Calculations on Al1 As3 Ga4 P2 (R3m) ((0001) in-plane biaxial strain of -3%) with AK13 yield a calculated energy gap of 1.90 eV.
With r2SCAN meta-GGA, we obtain for Hf2InN (P63/mmc) (+3% biaxial strain in the (11-20) plane) a calculated energy gap of 0.00 eV.